Calculated properties

| Compound | Case | Theory | Remark | r(Mo-O) [Å] | Shortest Mo–Mo bond [Å] | Maximum Mo–Mo bond length [Å] | Substrate–adsorbate bond distance d(Mo–C) [Å] |
|---|---|---|---|---|---|---|---|
| half-monolayer (2×1) phase of O in triply coordinated sites on Mo(110) | surface Mo atom (bonded to O and 10 Mo, and to C of the adsorbate; 1.1 Å below the adsorbate-free surface's top heavy atom; one of 2 alike) beside the adsorbed product of the step InMe3 → InMe2* + Me*, adsorbed at an areal density of 0.89/nm² | r2SCAN+rVV10 | the product may have lower forms | 2.07 | 2.60 | 3.21 | 2.65 |